Simulation summary

Bi$_{2}$ILuO$_{4}$ (P4/mmm) by HSE06 → computed band gap E$_{g}$ 2.2 eV
MoN$_{4}$Zn$_{3}$ (Pmn2$_{1}$), temperature: 300 by r²SCAN → phonon thermal conductivity κ$_{ph}$ in the direction where it is highest, from the Boltzmann equation with r2SCAN at 300 K 35.50 W/m·K, isotope-pure κ$_{ph}$ at T = 300 K, averaged over directions (BTE, r2SCAN) 34.69 W/m·K, fractional four-phonon contribution to the inverse lifetime of heat-carrying phonons at 300 K from Boltzmann transport theory at the r2SCAN level 7 %, Λ at κ$_{cum}$/κ$_{L}$ = 0.5 (r2SCAN phonon BTE, 300 K) 215.0 nm
CaHgIn$_{2}$ (Cmcm) by isotropic Eliashberg theory in PBEsol → superconducting transition temperature from isotropic Eliashberg theory 1.1 K
AlBNa$_{2}$S$_{4}$ (C2/c) by r2SCAN+rVV10 → V/N 19 Å^3/atom